When Ni4Zn2AlGe [Pmmm] is calculated with derived from VASP (r²SCAN), and from the RPA on the lowest face (on RPBE's orbitals, with r²SCAN's relaxation), the product of shear modulus and interatomic spacing divided by the surface energy in the random phase approximation is 7.8.
When NbZrSi [I4/mmm, no. 139] is calculated with derived from our DFT code (r²SCAN), and from the RPA on the lowest face (on RPBE's orbitals, with r²SCAN's relaxation), the product of shear modulus and interatomic spacing divided by the surface energy in the random phase approximation is 7.9.
We ran derived from our DFT code (r²SCAN), and from the RPA on the lowest face (on RPBE's orbitals, with r²SCAN's relaxation) on MoV [Pm-3m, no. 221] and found that its product of shear modulus and interatomic spacing divided by the surface energy in the random phase approximation is 5.2.
When Ni6NbZr [Pmm2, no. 25] is calculated with derived from our DFT code (PBEsol), and from the RPA on the lowest face (on RPBE's orbitals, with PBEsol's relaxation), the product of shear modulus and interatomic spacing divided by the surface energy in the random phase approximation is 7.5.
We ran derived from our DFT code (r²SCAN), and from the RPA on the lowest face (on RPBE's orbitals, with r²SCAN's relaxation) on Ga2Pd2Ca [I4/mmm, no. 139] and found that its product of shear modulus and interatomic spacing divided by the surface energy in the random phase approximation is 6.1.
We ran derived from our DFT code (r²SCAN), and from the RPA on the lowest face (on RPBE's orbitals, with r²SCAN's relaxation) on ordered Hf0.5Zr0.5Ni3 [P63/mmc, no. 194] and found that its product of shear modulus and interatomic spacing divided by the surface energy in the random phase approximation is 9.0.
When HfRe [Pm-3m] is calculated with derived from our DFT code (r²SCAN), and from the RPA on the lowest face (on RPBE's orbitals, with r²SCAN's relaxation), the product of shear modulus and interatomic spacing divided by the surface energy in the random phase approximation is 7.3.
When Ni2CuAl [I4/mmm] is calculated with derived from our DFT code (r²SCAN), and from the RPA on the lowest face (on RPBE's orbitals, with r²SCAN's relaxation), the product of shear modulus and interatomic spacing divided by the surface energy in the random phase approximation is 8.5.